Simulation summary

## AcNbVO6 in C2
r2SCAN+U shifted to the HSE06 gap results
onset of direct absorption at 1 per μm: 3.05 eV
theoretical onset above band gap: 0.04 eV
onset of direct absorption at 10 per μm: 4.81 eV
direct absorption at 589 nm: 0.00 per μm
efficiency of an ideal solar cell 0.5 μm thick by direct absorption: 2.4 %

## La2(SO4)3 in C2/c
DFT-r2SCAN results
electron density of states mass: 17 m_e
effective density of conduction states at 300 K: 1.7e+21 per cm³
distance to the next conduction band: 0.00 eV
hole mass: 12 m_e
hole density of states mass: 14 m_e
effective density of valence states at 300 K: 1.3e+21 per cm³